Simulation summary

crystal, system, method, remark, quadrupole coupling C_Q of ¹⁷O [MHz]
amorphous InGaZnO4 of low density (5.24 g/cm³), "O atom (bonded to 2 In and 2 Zn; 3.75 Å from the defect) at interstitial H (charge +1; as a hydroxyl; nearest metals In at 2.8 Å, Zn at 2.9 Å, In at 3.0 Å, Zn at 3.0 Å and In at 3.1 Å)", LAK on r²SCAN geometries, such values missed their lab check; a learned potential made the glass; includes a lasting rearrangement of the glass, 2.80